## B2 CoFe (Pm-3m)
GGA-PBE results
net magnetic moment μ: 2.25 Bohr magnetons per atom
experimental value: saturation moment per atom 2.35 μB (CsCl type (B2), atomically ordered)